DFT results

| Formula | Symmetry | Case | Method | Remark | Work function [eV] | experimental value |
|---|---|---|---|---|---|---|
| ordered Hf0.5Ti0.5N | No. 187 | (11-20) slab, 6.1-Å-thick slab | GGA-PBEsol | - | 3.85 | - |
| hexagonal CrSi2 | - | (0001) slab, 10.5-Å-thick slab | optB86b-vdW | - | 4.42 | CrSi2 (P6222): work function = 3.7 eV |
| CoMo | No. 123 | (101) slab, 8.5-Å-thick slab | r²SCAN | - | 5.00 | - |
| CuSnO2 | No. 99 | atomically thin sheet, 2 layers thick | r²SCAN+D3(BJ)-ATM | doubtful | 5.42 | - |